Calculated properties

Formula & Case & Method & Remark & Shortest bond length Si-I [Å] & Longest bond length Si-I [Å] & Bond length Si-O (to the surface) [Å] & Height above the adsorbate-free surface's top heavy atom [Å] \\
\hline
bare monoclinic HfO2(-111) & Si atom (in I3Si; bonded to 3 I, and to O of the surface) of reacted SiI4 (split into I3Si (on Hf and O) and I (on Hf)), coverage 0.76 per nm² & r²SCAN+rVV10 & other products may be lower & 2.42 & 2.48 & 1.60 & 1.7 \\